{"compound": "RuCu₂Ti", "space_group": "F4̄3m, #216", "method": "HSEsol", "lowest zone-centre optic mode frequency (negative when imaginary) [cm-1]": 170.0}
{"compound": "MgPb₄SeTe₄", "space_group": "Imm2, #44", "system": "using the MgHg₄SeTe₄ cell parameters", "method": "PET-OMat-S (machine-learned potential)", "lowest zone-centre optic mode frequency (negative when imaginary) [cm-1]": -53.42}
{"compound": "VFePtPd", "space_group": "I-4m2", "method": "PET-OMat-S (machine-learned potential)", "lowest zone-centre optic mode frequency (negative when imaginary) [cm-1]": 118.2}
{"compound": "Zn4Se3Te", "space_group": "R3m", "method": "DFT-r2SCAN", "lowest zone-centre optic mode frequency (negative when imaginary) [cm-1]": 39.00}